Computed values

The (001) facet of orthorhombic MgV4O8 (Imm2, no. 44) was studied in r2SCAN+U, where its E_ads(H) on an anion equals -0.78 eV. Within r2SCAN meta-GGA, the (110) facet of pyrochlore Sm2Sn2O7 (on: anion) is found to have an E_ads(H) on an anion of -1.39 eV. The (10-1) facet of monoclinic NiTeO4 (P2_1/c, no. 14) was studied in r2SCAN+U, where its E_ads(H) on an anion equals -1.21 eV. The (10-11) facet of trigonal Ti2SnO6 (P-31m, no. 162) was studied in r2SCAN meta-GGA, where its E_ads(H) on an anion equals -0.03 eV.